Simulation summary

4H-carborundum, W_i defect, 4H polytype, charge +3, spin 1/2, about Cs symmetry, nucleus: C with 3 Si at 1.87 to 1.97 Å and 1 W at 1.98 Å, 1.98 Å from the atom with the most spin by DD-PBE0 on HSE06 geometries -> isotropic ¹³C hyperfine coupling a -1.83 MHz, axial ¹³C hyperfine coupling b (A∥ = a + 2b) 13.0 MHz, net spin on the atom (in its Voronoi cell) 0.119 electrons